r2SCAN+rVV10 predicts that MoOCl4 adsorbed on a full inhibitor layer of (dimethylamino)trimethylsilane (bound by SiMe3(NMe2) + H* → SiC3H9* + C2H7N; 2.7 per nm²), less one molecule per cell, on amorphous Al2O3 with 7.2×10¹⁴ OH/cm² (cell footprint 1.11 nm²) (remark: one patch of a glass that a learned potential made; the slab has a lower form) has a shortest distance from the molecule's Cl to the surface's H of 2.39 Å, a height of the precursor's Mo above the undisturbed layer's top heavy atom of -0.4 Å and a net Bader charge of the adsorbed molecule of -0.06 e.

r2SCAN+rVV10 predicts that MoCl5 adsorbed on a full inhibitor layer of 2,2,6,6-tetramethyl-3,5-heptanedione (enol) (bound by Hthd + NH2* → C11H19O2* + NH3; 1.7 per nm²), less one molecule per cell, on amorphous Si3N4 with 4.3 NH2 and 4.3 NH per nm² (1.16 nm² cell) (remark: one patch of a glass that a learned potential made; the adsorbed precursor is ionized, so this holds only at about one per cell; the reference layer relaxed to a lower form; the slab has a lower form) has a shortest distance from the molecule's Cl to the surface's H of 2.47 Å, a height of the precursor's Mo above the undisturbed layer's top heavy atom of -1.6 Å and a net Bader charge of the adsorbed molecule of -0.53 e.